formula  system  theory  remark  O 1s core-level binding energy (CLBE, from the surface's pre-adsorption vacuum level, aligned to one measured peak) [eV]  oxygen 1s core-electron binding energy shift (ΔCEBE) from the same level in the substrate [eV]
amorphous HfO2 with 6.7 OH groups/nm²  surface O atom (bonded to H and Hf, and to Hf of the adsorbate; donating an H bond to O; level with the adsorbate-free surface's top heavy atom) beside intact adsorbed Hf(NMe2)4, areal coverage of 0.84 per square nanometer  HSE06 ΔSCF on r²SCAN+rVV10 geometries  its lab check passed, but had no case like this; one small patch, and a learned potential made the glass; at best metastable, as a reacted form is lower; a bond of the surface opens  535.47  1.12